Calculated properties

cubic yttria, S–vacancy pair moving on the O sublattice, path: the lowest for long-range travel, charge +2
functional: PBEsol
remark: not checked against measurements
activation barrier for hopping: 2.66 eV

H/4H-SiC(000-1) at a coverage of one H on every surface C site, etch step (*Si)CH3 + *Si-H → *Si-*Si + CH4(g) (CH4 leaving, with a neighbour's H; once the site has reacted with 2 H2), simulation cell of 0.98 nm²
functional: HSE06-D3(BJ)//r2SCAN+rVV10
remark: r2SCAN+rVV10 missed its lab check on barriers; on the hexagonally stacked one of this polytype's two terraces
E_a: 1.51 eV

regular O atom near the interface of Al2O3 on cation-terminated In0.5Ga0.5As(001), 1.5 Å into the amorphous Al2O3 from interface 2, the lower cation-terminated (001) face of In0.5Ga0.5As against Al2O3, total charge +1, reaction: H in a bond of the channel → H on the interface's O
functional: HISS
remark: one path at one site in one model; the bonds that change differ from those named; the products have a lower arrangement; not checked against measurements
reverse reaction barrier: 1.96 eV
total-energy change from initial to final state: -0.80 eV

In-Zn-O in the amorphous phase (In:Zn at. ratio 1:2), O atom (bonded to 2 In and 2 Zn at 1.93 to 2.35 Å), defect-free, melt-quenched sample 4
functional: HSE06 on r2SCAN geometries
remark: such values missed their lab check; a learned potential made the glass
¹⁷O quadrupolar coupling constant C_Q: 2.00 MHz

niobium trialuminide (No. 139), D022 lattice held at a constant hydrostatic pressure of 4 GPa and strained in tension along [001], other stresses relaxed, stress and strain counted from the state at pressure
functional: RPBE
remark: past the first instability in r2SCAN
true stress at 17.5% tensile strain: 30.0 GPa
true stress at 20% tensile strain: 31.4 GPa
true stress at 22.5% tensile strain: 32.3 GPa
true stress at 25% tensile strain: 32.6 GPa
true stress at 27.5% tensile strain: 32.5 GPa
true stress at 30% tensile strain: 32.1 GPa

adsorbate-free W(110), Si atom (bonded to 4 W of the surface) of reacted SiI4 (split into Si (on W) and 4 × I (on W)), surface coverage 0.88 nm⁻²
functional: r2SCAN ΔSCF on r2SCAN+rVV10 geometries
remark: not checked against measurements; other products may be lower
Si 2p3/2 BE shift from Si with 4 bonded I neighbors in SiI4 vapor (WF of the adsorbate-free surface added): -5.88 eV
silicon 2p3/2 chemical shift (initial-state part, relative to silicon bonded to 4 I in SiI4 vapour, after adding the work function of the surface without adsorbates): -3.13 eV
final-state (FS) term of the Si 2p3/2 CLS (ref. Si bound to 4 I in SiI4 gas, adsorbate-free surface WF added): -2.75 eV

amorphous In-Ga-Zn oxide (In:Ga:Zn = 2:1:1), O atom (bonded to 2 In and 1 Ga; 3.22 Å from the defect) at an O vacancy with one H 2.9 Å away (charge -1; as H on metal; the missing O was bonded to 2 In, 1 Ga and 1 Zn; the metals nearest to the vacant site are Ga at 1.6 Å, In at 1.9 Å, Zn at 2.3 Å, In at 2.3 Å and Zn at 3.0 Å)
functional: r2SCAN
remark: such values missed their lab check; a learned potential made the glass; it may ionize in a larger cell; metals trap two of the electrons, and in HSE06 such forms are almost never as stable as charge +1
¹⁷O quadrupolar coupling constant C_Q: 4.90 MHz
quadrupolar asymmetry parameter η_Q: 0.80

hydroxylated monoclinic HfO2(-111), with 2.3 terminal OH and 2.3 bridging OH per nm², band of the C-H stretch of CH3 bonded to C (the lower in wavenumber of 2 such; one mode per cell) at the reacting site after the step O-H* + AlEt3 → O-AlEt2* + C2H6, 1.3 nm² cell
functional: r2SCAN+rVV10
remark: such values missed their lab check in r2SCAN+rVV10; the product may have lower forms
ω_harm: 2930 1/cm
anharmonic wavenumber ν̃_anh (Morse approximation): 2797 1/cm
harmonic wavenumber after deuteration (H → D): 2121 1/cm